Simulation summary

SrCu2GaSi (Imm2) by r²SCAN → λ at the reflectance dip 630 nm, reflectance at the local minimum of the reflection spectrum 50 %